DFT results

Calculations on InSb2Se4 in Cm (Cm site ordering) with rev-vdW-DF2 yield a ΔHf of -0.30 eV atom⁻¹.
With SCAN, we obtain for CdGeTeO6 in P312 a ΔHf of -1.49 eV atom⁻¹.
Calculations on Sc2InAuSe4 in P2/m with HSE06 (remark: doubtful: it includes the strain energy of another functional's geometry) yield a ΔHf of -1.14 eV atom⁻¹.
Calculations on Cd5S2Se2Te in P1 with r2SCAN yield a ΔHf of -0.62 eV atom⁻¹.